Simulation summary

Within PBEsol, N at the [1-10] Σ19 (116) symmetric tilt grain boundary in bcc W (areal solute density 1/0.62 nm⁻²) (remark: the same calculation in r2SCAN missed its lab check) is found to have an energy change on moving the solute from an interstitial site in bulk W to the most stable segregation site of -2.69 eV.